CCSD(T)//ωB97X-D3(BJ) run on gas-phase DI channel e⁻ + WO2(NH2) → 2e⁻ + WO(NH2)⁺ + O (remark: not checked against measurements; a ground state's spin is unsure) finished: minimum energy thermochemically required for the reaction at 0 K = 15.17 eV